We ran MN12-L on magnesium selenate (MgSeO4) (space group Pmn21, No. 31) and found that its effective mass of electrons is 0.46 m₀. We ran r2SCAN+D3(BJ)-ATM on Fr2YInI6 (space group Fm-3m) and found that its effective mass of electrons is 0.58 m₀.